Crystal & Symmetry & Method & Average Bader volume of Y [Å3] & Average Bader volume of Pd [Å3] & Average Bader volume of Ga [Å3] \\
\hline
Y3Pd3Ga & C2/m & r2SCAN & 16.4 & 27.1 & 19.1 \\